Calculated properties

When a C dopant on an O site in beta-Ga₂O₃ (3-fold O site with 2 tetrahedral Ga neighbors, q = +4, C relaxes off-site into a C_i–V_O-like configuration) is calculated with HSE (remark: rough, as an atom is too loosely held to be harmonic), the C–O stretching force constant for the nearest O among the neighbors of C and of its initial site is 53.4 eV/Å², the C–O stretching force constant for the 2nd nearest O atom among the neighbors of C and of its initial site is 25.2 eV/Å², the C–Ga stretching force constant for the nearest Ga among the neighbors of C and of its initial site is 9.3 eV/Å², the C–Ga stretching force constant for the 2nd nearest Ga atom among the neighbors of C and of its initial site is 4.6 eV/Å² and the longitudinal spring constant between carbon and its 3rd nearest gallium atom among the neighbors of its relaxed and initial positions is 0.3 eV/Å².
We ran HSE06 on r²SCAN geometries on an O atom (bonded to 2 In and 1 Ga; 3.78 Å from the defect) at interstitial H (charge -1; as H on metal; nearest metals In at 1.7 Å, Zn at 2.8 Å, Ga at 3.6 Å and Ga at 3.8 Å) in amorphous InGaZnO4 of low density (4.75 g/cm³) (remark: such values missed their lab check; a learned potential made the glass; usually not the lowest form at this charge) and found that its ¹⁷O QCC (C_Q) is 4.85 MHz.